Crystal, Symmetry, Case, Functional, Remark, Sharvin conductance per unit width [G₀/nm], Ballistic conductance normalised to cross-sectional area [×10¹⁵ S/m²], Ballistic conductance per unit area relative to bulk, "Conductivity ratio σ/σ_bulk assuming equal, constant relaxation times"
tetragonal ditungsten nitride (W2N), I4_1/amd, "free-standing (100) slab, 0.64 nm thick,, number of atomic layers: 3, T: 300 K, transport axis: [001]", RPBE on rescaled r²SCAN geometries, not checked against measurements, 4.32, 0.515, 0.714, 0.475